DFT results

Neutral tellurium on the lead site (TePb) (site 7 of 7) in Pb₇Se₃Te₄ (space group #8) (42-atom cell) was studied in r²SCAN, where its average outward relaxation of the first-neighbor shell around the defect equals -0.006 angstrom and its displacement d_max of the most displaced host atom equals 0.229 angstrom.

Within PBEsol+DMFT, the (110) surface of inverse Heusler Fe2CoSi (space group F-43m) (3.9 Å film) is found to have a maximum long-time d-shell magnetic moment in the paramagnetic phase of 2.430 μB and a largest instantaneous d-shell magnetic moment of 2.686 μB.

HfWN (space group #156) was studied in GGA-PBEsol, where its elastic Debye temperature θD equals 413.4 K.

SrCaAg (space group #107) was studied in GGA-PBEsol, where its electronic density of states near the Fermi level (within about 0.4 eV) equals 0.857 states/eV per atom.

The (11-20) surface of NiAl5 (space group P-3m1) (7.0 Å film) was studied in HSE (remark: doubtful: it includes the strain energy of another functional's geometry), where its γ_surf equals 1.22 J/m^2.

Sc₂Ni₆B (space group #225) was studied in HSE, where its electronic density of states near the Fermi level (within about 0.2 eV) equals 0.642 states/eV per atom.

Within rev-vdW-DF2, the (110) surface of CaY2Ru (space group P4/mmm) (7.2 Å film) (remark: doubtful: it includes the strain energy of another functional's geometry) is found to have a γ_surf of 1.03 J/m^2.

Within r²SCAN, the (001) surface of NiCu₈ (space group #139) (7.1 Å film) is found to have an average nearest-neighbor distance ⟨dNN⟩ of 2.464 angstrom, a slab thickness d between the centres of the outermost atoms of 5.286 angstrom and a shortest nearest-neighbor distance of 2.448 angstrom.